Calculated properties

The band of the Si-Si stretch of SiH3 bonded to Si (mixed with the motion of the slab's own bonds; Si-Si stretch of SiH2 bonded to two Si; one mode per cell) at the reacting site after the step Si2H6(g) → Si2H5* + H* (at two bonded surface atoms (bare Si and bare Si)) on otherwise H-saturated Si(110) surface (1.3 nm² cell) was studied in r²SCAN+rVV10 (remark: not checked against measurements; this method's intensities are noisy on Si and Ge, and weak ones by twofold or more; the product may have lower forms; less sure, as it couples to atoms that were held), where its infrared intensity per cell for polarization perpendicular to the surface equals 0.1 km/mol.